First-principles data

[r2SCAN] rock-salt SnAs (Fm-3m): mean atomic volume = 24 Å³/atom
[r2SCAN] TiPt2Cu (Pmmn): mean atomic volume = 14 Å³/atom